{"compound": "PdAg", "space_group": "C2/m", "method": "DFT-r2SCAN", "average Ag-site bond length (12 nearest neighbors) [Å]": 2.834}